{"formula": "Cd2PCl", "sg": "P3m1", "xc": "PBEsol", "unit-cell edge length a [Å]": 4.289, "c [Å]": 6.842, "density ρ [g/cm^3]": 4.436, "average nearest-neighbor distance [Å]": 2.529, "minimum distance between any two atoms [Å]": 2.446}
{"formula": "rutile GeO2", "sg": "P42/mnm", "case": "Ga substituting for Ge, 1 in 8", "xc": "LDA", "unit-cell edge length a [Å]": 4.402, "c [Å]": 2.877, "⟨d_NN⟩ (dopant site, 6-fold coordination) [Å]": 1.935, "ΔV_atom/V_atom [%]": 1.199}
{"formula": "TaSnSe4", "sg": "P-3m1", "case": "Nb incorporated on the Ta sublattice, 1-in-4 replacement", "xc": "PBE+D3(BJ)", "unit-cell edge length a [Å]": 3.647, "c [Å]": 12.12, "⟨d_NN⟩ (dopant site, 6-fold coordination) [Å]": 2.644, "ΔV_atom/V_atom [%]": -0.143}
{"formula": "HfTiN", "sg": "Cmmm", "xc": "PBE", "unit-cell edge length a [Å]": 7.036, "b-axis length [Å]": 7.544, "c [Å]": 3.152}
{"formula": "GeSb2SeTe3", "case": "sheet", "xc": "PBEsol", "unit-cell edge length a [Å]": 4.131, "average nearest-neighbor distance [Å]": 2.914, "z_max − z_min of the atomic positions [Å]": 10.64, "mean interatomic distance between selenium and its 6 nearest neighbouring atoms [Å]": 2.983}
{"formula": "alpha-TiCl3", "sg": "R-3", "xc": "r2SCAN+D3(BJ)", "remark": "doubtful: the run may have ended in a false, metastable or unconverged electronic or spin state", "unit-cell edge length a [Å]": 5.968, "c [Å]": 17.45, "density ρ [g/cm^3]": 2.855, "average nearest-neighbor distance [Å]": 2.410, "mean layer spacing [Å]": 5.816, "expt.": "a = 6.12, c = 17.5 Å (α, BiI3 type), density = 2.66 g/cm³ (α, 293 K, pycnometry)"}
{"formula": "Ir7Pt", "sg": "Cmmm", "case": "Pd incorporated on the Pt sublattice, 1-in-4 replacement", "xc": "r2SCAN", "unit-cell edge length a [Å]": 5.458, "b-axis length [Å]": 7.728, "c [Å]": 5.461, "⟨d_NN⟩ (dopant site, 12-fold coordination) [Å]": 2.737, "ΔV_atom/V_atom [%]": -0.125}
{"formula": "CrFeO3", "sg": "R32", "case": "Mn incorporated on the Cr sublattice, 1-in-8 replacement", "xc": "PBEsol", "unit-cell edge length a [Å]": 4.936, "c [Å]": 13.51, "⟨d_NN⟩ (dopant site, 6-fold coordination) [Å]": 1.952, "ΔV_atom/V_atom [%]": -0.131}
{"formula": "B20 RhSi", "sg": "P2_13", "case": "Sb incorporated on the Si sublattice, 1-in-16 replacement", "xc": "PBE", "unit-cell edge length a [Å]": 4.756, "⟨d_NN⟩ (dopant site, 7-fold coordination) [Å]": 2.637, "ΔV_atom/V_atom [%]": 2.370}
{"formula": "AgBiS2", "sg": "R-3m", "xc": "PBEsol", "unit-cell edge length a [Å]": 3.989, "c [Å]": 18.48, "expt.": "a = 4.07, c = 19.06 Å (β, matildite)"}
{"formula": "Mg2AlNbO6", "sg": "R3", "case": "Ge incorporated on the Al sublattice, 1-in-4 replacement", "xc": "LDA", "unit-cell edge length a [Å]": 5.032, "c [Å]": 13.66, "⟨d_NN⟩ (dopant site, 6-fold coordination) [Å]": 1.940, "ΔV_atom/V_atom [%]": 0.814}
{"formula": "CrNiAs", "sg": "P-62m", "case": "Si incorporated on the As sublattice (next to 3 Cr and 6 Ni), 1-in-9 replacement", "xc": "PBE", "unit-cell edge length a [Å]": 6.174, "c [Å]": 3.625, "⟨d_NN⟩ (dopant site, 9-fold coordination) [Å]": 2.393, "ΔV_atom/V_atom [%]": -1.297}
{"formula": "NbCoSn", "sg": "I-4m2", "case": "-1.5% biaxial strain in the (001) plane", "xc": "PBEsol", "unit-cell edge length a [Å]": 4.103, "c [Å]": 5.951}
{"formula": "NbMoSe4", "sg": "P-6m2", "xc": "rev-vdW-DF2", "unit-cell edge length a [Å]": 3.376, "c [Å]": 12.90}
{"formula": "ZrSnS4", "sg": "Imma", "xc": "LDA", "unit-cell edge length a [Å]": 7.196, "b-axis length [Å]": 7.217, "c [Å]": 10.34, "density ρ [g/cm^3]": 4.185, "average nearest-neighbor distance [Å]": 2.535, "minimum distance between any two atoms [Å]": 2.532}
{"formula": "InBSb2", "sg": "P3m1", "xc": "PBEsol", "unit-cell edge length a [Å]": 4.046, "c [Å]": 7.142, "density ρ [g/cm^3]": 6.053, "average nearest-neighbor distance [Å]": 2.429, "minimum distance between any two atoms [Å]": 2.282}